{"formula": "In4Se5S3", "sg": "Cm", "case": "Cm-type order, 33% pairs of dissimilar atoms", "xc": "DD-RSH-CAM", "calculated band gap [eV]": 1.15}
{"formula": "indium copper titanium chloride InCuTiCl6", "sg": "P312", "case": "under biaxial strain of +0.75% in the (0001) plane", "xc": "HSE06", "calculated band gap [eV]": 1.42}
{"formula": "CaLaPTe", "sg": "R3m", "xc": "PBEsol", "calculated band gap [eV]": 0.69}
{"formula": "SnSb2O6", "sg": "C2/c", "case": "-2.4% biaxial strain in the (001) plane, other dimensions held", "xc": "M06-SX", "calculated band gap [eV]": 0.80}
{"formula": "C4H8I4Sn", "sg": "P-421c", "case": "at 3 GPa", "xc": "r2SCAN+D3(BJ)", "calculated band gap [eV]": 3.21}
{"formula": "CaOF", "sg": "C2/m", "case": "+2.4% biaxial strain in the (001) plane", "xc": "B3LYP", "calculated band gap [eV]": 6.03}
{"formula": "C4H9N5", "sg": "C2/c", "case": "under biaxial strain of -1% in the (001) plane", "xc": "optB88-vdW", "calculated band gap [eV]": 4.92}
{"formula": "magnesium silver aluminum telluride Mg2AgAlTe4", "sg": "I-42m", "case": "under biaxial strain of -0.5% in the (100) plane", "xc": "evGW@r2SCAN", "calculated band gap [eV]": 3.30}